Simulation summary

Within HSE06, Li₂SnI₄ (space group C2/m) is found to have a computed band gap Eg of 2.8 eV.
Mg2RuGa (space group P63/mmc) was studied in PBEsol, where its lowest Γ-point phonon frequency excluding acoustic modes (imaginary reported as negative) equals 83.58 cm⁻¹.
Within PET-OMAD-S (machine-learned potential), TaCuZn₂ (space group P4/mmm) is found to have a Voigt–Reuss–Hill shear modulus of 51.26 GPa, a Young's modulus E in the Hill approximation of 137.4 GPa, an elastic tensor component C11 of 202.2 GPa, an elastic tensor component C12 of 103.8 GPa, an elastic tensor component C13 of 133.0 GPa and an elastic tensor component C33 of 152.4 GPa.
Within PBEsol, LiYS₂ (space group P4/mmm) (remark: without LO-TO splitting) is found to have a highest Γ-point phonon frequency of 307 cm⁻¹.
Within PBEsol, Cd₃SeTe₂ (space group I4̄m2) is found to have a maximum phonon frequency at Γ (simulation cell) of 169.1 cm⁻¹.
As measured, LiGaO2 (Pna21) has a band gap of 5.2 eV. Within GW (G0W0@r2SCAN), LiGaO₂ (lithium gallate) (space group I4₁/amd) is found to have a computed band gap Eg of 5.8 eV.
Within HSE06, Ba₃Bi₂O₅Se (space group P4/mmm) (cell parameters taken from Ba₃In₂O₅Se) is found to have a computed lowest direct band-gap energy E_dir of 2.184 eV.
Within r2SCAN, Cu₆SnWSe₄S₄ (space group Imm2) (+2.4% equibiaxial strain in (010), other strain components zero) is found to have a computed lowest direct band-gap energy E_dir of 0.418 eV.
La₂PdCuGe₂ (space group P6̄m2) (uniaxially strained by +1.6% along [11̄00]) was studied in SevenNet-0 (machine-learned potential), where its strain energy equals 1.060 meV atom⁻¹ and its uniaxial stress (tension positive) equals 0.944 GPa.
Within PET-OMAD-S (machine-learned potential), AgCu₂Ga (space group P6̄m2) is found to have a Voigt–Reuss–Hill shear modulus of 45.05 GPa, a Young's modulus E in the Hill approximation of 120.2 GPa, an elastic tensor component C11 of 170.2 GPa, an elastic tensor component C12 of 94.29 GPa, an elastic tensor component C13 of 88.29 GPa and an elastic tensor component C33 of 205.3 GPa.
Sr₆SnGeNF (space group F4̄3m) (cell parameters taken from Sr₆SnPbNF) was studied in SevenNet-0+D3(BJ) (machine-learned potential), where its lowest Γ-point phonon frequency excluding acoustic modes (imaginary reported as negative) equals -31.29 cm⁻¹.
Co₃Cu (space group P4/mmm) was studied in PBEsol, where its net magnetization equals 1.2 μB/atom.